DFT results

formula	case	method	remark	segregation energy from the same defect in bulk TiSi2 (negative if bound) [eV]
diffusion of the pair of substitutional Ni and a vacancy on Si sites along the (131) twin boundary in C54 TiSi2	a shortest, c longest	DFT (r2SCAN)	not checked against measurements	-2.05